thermal atomic layer deposition of NbSi2 from NbBr5, followed by SiH4 and then H2, on the Si-terminated NbSi2(10-12) surface, doses: 10 Pa for 2 s then 100 Pa for 10 s then 100 Pa for 10 s, with 5 s purges by a mean-field microkinetic model on optB88-vdW//rev-vdW-DF2 (worse than guessing on published processes) (remark: this model missed its lab check; some by-products' volatility is assumed; saturation is unsure, as dense layers rebuild the surface; etching; that may be false, as this functional puts deposition too far uphill; the amount may depend on the film's assumed reach) => net Nb atom uptake per ALD cycle at 200 °C -2.9 atoms/nm², net Si atom uptake per ALD cycle at 200 °C -5.7 atoms/nm², net Nb atom uptake per ALD cycle at 300 °C -5.0 atoms/nm², net Si atom uptake per ALD cycle at 300 °C -10 atoms/nm², net Nb atom uptake per ALD cycle at 400 °C -5.0 atoms/nm², net Si atom uptake per ALD cycle at 400 °C -10 atoms/nm²